{"compound": "Nowotny–Juza lithium zinc nitride", "method": "DFT-r2SCAN", "remark": "or more", "interband spacing to the next-higher band at the electron band edge [eV]": 5.00, "smallest splitting between the lowest and next conduction bands near the conduction band minimum [eV]": 5.00}
{"compound": "Ba2Pd", "space_group": "I4/mmm", "method": "phonons alone in r2SCAN, at 300 K", "electronic mean free path ℓ at T = 300 K calculated with r²SCAN [nm]": 4.6}
{"compound": "IrGa3", "space_group": "P4_2/mnm", "method": "DFT-PBEsol", "V/N [Å3/atom]": 17}
{"compound": "Cs2CuScCl6", "space_group": "Fm-3m", "method": "DFT-HSE06", "magnetization M [μB per atom]": 0.0}
{"compound": "Ti2NbB4Cl2", "space_group": "P-3m1", "method": "r2SCAN+rVV10, for the best-conducting or the mean polarisation", "energy ħω_pl of the lowest plasma resonance (highest-conductivity or mean polarisation) [eV]": 8.53}
{"compound": "Cs6PtTe2", "space_group": "P-62m", "method": "r2SCAN+rVV10", "remark": "without LO-TO splitting", "highest-frequency Γ mode without LO–TO splitting [cm-1]": 90}
{"compound": "CsGaSe2-mC16", "space_group": "C2/c", "method": "G0W0 from r2SCAN, before the exciton", "calculated Eg (G0W0, no excitonic correction) [eV]": 4.35}
{"compound": "BaSi2O5", "space_group": "Pnma", "method": "DFT-r2SCAN", "hole effective mass in the heaviest direction [m_0]": 18.8, "splitting between the top two valence bands at the VBM [eV]": 0.00, "smallest splitting between the lowest and next conduction bands near the conduction band minimum [eV]": 0.73, "minimum splitting between the top two valence bands near the VBM [eV]": 0.00, "absolute CBM offset between spin channels [eV]": 0.00, "depth of the highest opposite-spin valence state below the valence band maximum [eV]": 0.00}